formula	symmetry	system	functional	result
V₂O₅	P4/nmm, tetragonal	-	r2SCAN+U	surface oxygen vacancy formation energy 2.00 eV
Ti₃AlGeSi₄	I4₁/amd, tetragonal	-	r2SCAN	enthalpy of formation -0.5 eV/atom
KNb₈O₁₄	P2/m, monoclinic	-	r2SCAN	enthalpy of formation -2.6 eV/atom
Fe₄B(201) slab	P4̄2₁c, tetragonal	-	r2SCAN	vacuum work function 4.0 eV
RbCu₂PaS₄	C2/m, monoclinic	-	HSE06	calculated Eg 2.0 eV
Zr4TlB7	P-6m2	-	r2SCAN	enthalpy of formation -0.9 eV/atom
ZnAl₃SnAs₅	C222, orthorhombic	-	r2SCAN	mean atomic volume 24 Å3/atom
TlMn7O12	Im-3	-	r2SCAN	largest local moment 3.32 Bohr magnetons; volume magnetization μ0M 1.50 T; absolute DOS spin polarization at EF 100 %; energy of the lowest non-ferromagnetic order relative to the ferromagnetic state 23 meV per magnetic atom
CsMoS2	P-43m	-	r2SCAN	mean atomic volume 46 Å3/atom
HgIn₂SnP₄	P4̄2m, tetragonal	-	r2SCAN+rVV10	mean specific surface energy of the Wulff polyhedron 0.83 J/m2; Wulff area ratio A_{hkl}/A_total for the dominant form 32 %; Wulff shape flatness 1; elongation of the equilibrium crystal habit 1.09; sphericity Ψ of the equilibrium particle shape 0.97; ΔEf (5 nm particle) -0.003 eV/atom
Hf₇Ge₁₆SiO₄₈	P2, monoclinic	-	HSE06	density ρ 5.39 g/cm^3; formation energy with respect to competing phases 55 meV per atom
CsAgHfTeSe₂	Cmcm, orthorhombic	-	r2SCAN+rVV10	density ρ 6.53 g/cm^3; formation energy with respect to competing phases 83 meV per atom; cohesive energy 4.19 eV/atom
Ta₈InTe	I4mm, tetragonal	-	r2SCAN+rVV10	bulk elastic modulus 127 GPa
Ti3Cu4Sn4	P-42m	(101) surface	r2SCAN	vacuum work function 4.3 eV
Li₄NiSn₄O₁₂	P2₁, monoclinic	-	HSE06	calculated lowest direct bandgap 2.42 eV
Al4SiO8	P21/c	-	r2SCAN	mean atomic volume 8 Å3/atom